Simulation summary

[rSCAN] Pd1 Pt1 Se4 (space group P2/m): density of states within about 0.4 eV of the Fermi level = 0.306 states/eV per atom